At the PBEsol level, Ni6Zn2B (space group Fm-3m) shows a net spin moment of 0.00 Bohr magnetons per atom.
At the r²SCAN+U level, VGaO4 (space group Cmcm, no. 63) shows a V/N of 11.5 Å^3/atom.